Simulation summary

Crystal  Space group  System  Theory  Remark  Lattice thermal conductivity κL at 200 K [W/m-K]  Lattice thermal conductivity κL at 400 K [W/m-K]  Lattice thermal conductivity κL at 600 K [W/m-K]
3C-SiC  F-43m  W on C's site, charge +4, W relaxed off the site, like an interstitial beside a vacancy, no free-carrier scattering, 1e20 defects/cm³  HSE06 (partly with r²SCAN force constants) + T-matrix and Boltzmann transport  the same calculation in r2SCAN missed its lab check on dopants that give free carriers; the defect's scattering is probably a little low; may not be converged in the phonon mesh  120  89.2  73.3
α-gallium oxide  No. 167  Mg replacing Ga (Mg_Ga), charge state -1, free-carrier scattering neglected, defect concentration 1 × 10²⁰ cm⁻³, directionally averaged  PBEsol (partly with r²SCAN force constants) + T-matrix and Boltzmann transport  the same calculation in r2SCAN missed its lab check on dopants that give free carriers; the defect's scattering is probably a little low  24.9  10.6  6.95
carbon  No. 227  substitutional Ca (Ca_C), charge state -2, free-carrier scattering neglected, defect concentration 1 × 10²⁰ cm⁻³  PBEsol (partly with r²SCAN force constants) + T-matrix and Boltzmann transport  the same calculation in r2SCAN missed its lab check on dopants that give free carriers; from a small supercell, whose images affect the defect strongly  579  432  384